HSE06 on r2SCAN+rVV10 geometries run on As_S-doped HfS₂ (P-3m1) at 5.56% site fraction, 1.7×10²¹ As/cm³, bulk layered crystal, periodic array of neutral dopants, at the undoped r2SCAN+rVV10 lattice, no spin-orbit coupling (remark: not checked against measurements) finished: total magnetization per dopant atom = 1 μB, on-site magnetic moment of arsenic = 0.29 μB, spin moment on the atoms adjacent to As = 0.08 μB
LAK on r2SCAN geometries run on Se-doped AlN (P63mc, 2.78% of N sites substituted, 1.3×10²¹ cm⁻³), periodic array of neutral dopants, at the undoped r2SCAN lattice, site symmetry m, no spin-orbit coupling (remark: not checked against measurements) finished: total magnetization per dopant atom = 1 μB, on-site magnetic moment of selenium = 0.00 μB, spin moment on the atoms adjacent to Se = 0.13 μB